Computed values

DFT (r2SCAN) run on Y2Pd9Te (P4/mmm) finished: electronic density of states near the Fermi level (within about 0.4 eV) = 0.490 states/eV per atom
hybrid DFT (HSE06) run on Nb3V2C2N3 (P3m1), Vac_N× center (next to 6 Nb), 40-atom supercell finished: electronic density of states near the Fermi level (within about 0.4 eV) = 0.376 states/eV per atom
hybrid DFT (HSE06) run on Cs2TaBr2Cl2I2 (Fmmm) (remark: doubtful: a missing or small moment may come from starting with too little spin, or none) finished: electronic density of states near the Fermi level (within about 0.4 eV) = 0.327 states/eV per atom
r²SCAN+D3(BJ) run on NbW3S5Se3 (P3m1) finished: electronic density of states near the Fermi level (within about 0.4 eV) = 0.200 states/eV per atom
hybrid DFT (HSE06) run on LaPt2Zn2 (I4/mmm), Ni_Zn center, 1-in-10 replacement finished: electronic density of states near the Fermi level (within about 0.4 eV) = 0.388 states/eV per atom
DFT (r2SCAN) run on Mg3ZnGa4 (P-1), V_Zn× center, 32-atom supercell finished: electronic density of states near the Fermi level (within about 0.4 eV) = 0.330 states/eV per atom
BLYP run on Sr2Pt4Ga3Bi (C222), Zn_Ga center (4-fold site), 1-in-9 replacement finished: electronic density of states near the Fermi level (within about 0.4 eV) = 0.447 states/eV per atom
TM run on Ga3Se4 (P-43m), neutral C interstitial, 28-atom cell finished: electronic density of states near the Fermi level (within about 0.4 eV) = 0.269 states/eV per atom